formula	space group	case	method	Si-C bond length (most elongated bond of this type) under a tensile strain of 27.5% [Å]	Si-C bond length (most elongated bond of this type) under a tensile strain of 30% [Å]	Si-C bond length (most elongated bond of this type) under a tensile strain of 32.5% [Å]	Si-C bond length (most elongated bond of this type) under a tensile strain of 35% [Å]	Si-C bond length (most elongated bond of this type) under a tensile strain of 37.5% [Å]	Si-C bond length (most elongated bond of this type) under a tensile strain of 40% [Å]
SiC	F-43m, cubic	stretched along [100] with all other stress components relaxed to a constant 2 GPa hydrostatic tension, stress and strain in excess of their hydrostatic values	r2SCAN meta-GGA	2.062	2.084	2.106	2.126	2.147	2.166